Computed values

According to r2SCAN+rVV10, FeSc2RuTe6 (R-3) has an energy of formation of -0.77 eV/atom. According to r²SCAN, AlGe (aluminum germanide) (R3̄m, No. 166) has a net moment of 0.00 μB/atom. According to HSE06, YGeRuO₆ (P312, No. 149) has a computed band gap of 2.60 eV. According to r²SCAN, Zn₃CoTaN₄ (zinc cobalt tantalum nitride) (P4̄2m, No. 111) has a density of 7.35 g/cm³, an energy above competing phases of 295 meV/atom and a cohesive energy of 4.21 eV/atom. According to r2SCAN+rVV10, ordered In₀.₅Al₀.₅Se (I4/mcm, No. 140) has an energy of formation of -0.83 eV/atom. According to r2SCAN+rVV10, a (1̄15) slab of Na₁₂Mg₂W₃O₁₇ (sodium magnesium tungsten oxide) (P1̄, No. 2) has a surface energy of 0.78 J/m2. According to r2SCAN+rVV10, FeSnSe₃ (iron tin selenide) (P2₁/m, No. 11) has a volume of 24.3 Å³/atom. At the r2SCAN+U+rVV10 level, Fe3(OH)9·H2O (R3) shows a net moment of 0.07 μB/atom. At the r2SCAN+U level, Mn₃TiO₆ (manganese titanium oxide) (P31m, No. 157) shows a gain of the lowest order found, collinear or not, over the try's own of 4.6 meV per magnetic atom, a gain of a non-collinear order with the crystal held of 5.0 meV per magnetic atom, an angle between the nearest spins that lie on no one line of 149 °, a gain of a non-collinear order over the lowest collinear one of 4.6 meV per magnetic atom, a gain of a non-coplanar order over the lowest flat or collinear one of 0.0 meV per magnetic atom and a lead of the lowest order, collinear or not, over parallel spins of 43 meV per magnetic atom. At the r²SCAN level, SmScS2 (R-3m) (remark: 4f moments left out) shows a net moment of 0.00 μB/atom. At the r²SCAN level, BaRu₂O₅ (barium ruthenium oxide) (Cmmm, No. 65) shows a largest atomic moment of 0.82 μB, a magnetisation of 0.00 T and a lead of parallel spins over the best other order of -117 meV per magnetic atom. According to r2SCAN+U, by a search for non-collinear orders, Cu2FeRh3O7 (R3m) has a net moment with spins free to turn of 0.00 μB per formula unit.